Calculated properties

Within RPBE, Ta diffusion along the (21-31) twin boundary in hcp Ru (remark: the same calculation in r2SCAN missed its lab check; may depend on the cell's width) is found to have a change in diffusion activation energy from bulk to boundary (direction of lowest activation energy) of -1.63 eV and a lowest grain-boundary diffusion activation energy relative to bulk, including the segregation energy of -2.17 eV.